Calculations on Cu-site Zn (next to 8 Cu) in D03 AlCu₃ (dopant: Zn, 4.17%) with PBEsol yield an average DOS within approximately ±0.4 eV of the Fermi level of 0.273 states/eV per atom.

Calculations on C-site Si (site 1 of 2) in Mo₂C (P3̄1m, no. 162) (site fraction 1/9) with HISS yield an average DOS within approximately ±0.4 eV of the Fermi level of 0.412 states/eV per atom.

With r2SCAN+D3(BJ), we obtain for Se substituting for S in AuAg2S2 (I4/mmm) (1 in 10) an average DOS within approximately ±0.4 eV of the Fermi level of 0.216 states/eV per atom.

Calculations on neutral antisite Ga on the Bi sublattice in SnGaBiTe (R3m, no. 160) (28-atom supercell) with rMS-RPBEl yield an average DOS within approximately ±0.4 eV of the Fermi level of 0.129 states/eV per atom.

Calculations on Al₅Ni₂Nb (C2/m, no. 12) with vdW-DF2 yield an average DOS within approximately ±0.4 eV of the Fermi level of 0.318 states/eV per atom.

Calculations on Te-site As (site 1 of 4) in Zr₂HfSe₂Te₄ (P1, no. 1) (site fraction 1/16) with rVV10 yield an average DOS within approximately ±0.4 eV of the Fermi level of 0.240 states/eV per atom.

With PBEsol, we obtain for Pd-site Pt in Pd₂P (Fm3̄m, no. 225) (site fraction 1/16) an average DOS within approximately ±0.4 eV of the Fermi level of 0.670 states/eV per atom.

With AM05, we obtain for Mg5Zr4 (I4/mmm) an average DOS within approximately ±0.4 eV of the Fermi level of 0.838 states/eV per atom.

With PBEsol, we obtain for Al-site Na (site 2 of 2) in D022 Al₃Nb (dopant: Na, 3.7%) an average DOS within approximately ±0.4 eV of the Fermi level of 0.288 states/eV per atom.

With LDA, we obtain for Cu-site Ni in θ-Ga₂Cu (P4/mmm, no. 123) (site fraction 1/8) an average DOS within approximately ±0.4 eV of the Fermi level of 0.276 states/eV per atom.

Calculations on LaNiBi (P63/mmc) with vdW-DF3-opt2 yield an average DOS within approximately ±0.4 eV of the Fermi level of 0.573 states/eV per atom.

Calculations on Cl substituting for S (site 3 of 4) in NbWS2Se2 (Cm) (1 in 8) with rVV10 (remark: doubtful: it relaxed to a cell whose proportions differ from the given one's by over 8%) yield an average DOS within approximately ±0.4 eV of the Fermi level of 0.413 states/eV per atom.

Calculations on Zr₃B₄ (Immm, no. 71) with HSE06 yield an average DOS within approximately ±0.4 eV of the Fermi level of 0.348 states/eV per atom.

Calculations on Se-site Te in MoTaS₃Se (R3m, no. 160) (site fraction 1/4) with OFR2 yield an average DOS within approximately ±0.4 eV of the Fermi level of 0.381 states/eV per atom.

Calculations on Pd-site Ag (12-fold site) in GaPd₅Mn (P4/mmm, no. 123) (site fraction 1/20) with LDA yield an average DOS within approximately ±0.4 eV of the Fermi level of 0.678 states/eV per atom, a DOS spin polarization near E_F of 14.60 %, a M_tot per cell of 15.6 μB and a largest atomic spin magnetic moment of 3.631 μB.

With rMS-RPBEl, we obtain for Ba-site Ce in cubic perovskite MoBaO₃ (Pm3̄m, no. 221) (dopant: Ce, 12.5%) an average DOS within approximately ±0.4 eV of the Fermi level of 0.624 states/eV per atom.